First-principles data

Formula  Symmetry  Functional  Cell volume per atom [Å^3/atom]
WRu2Co  P4/mmm  MS2  13
RbBe3ZnPAs2  Pmm2  r²SCAN  19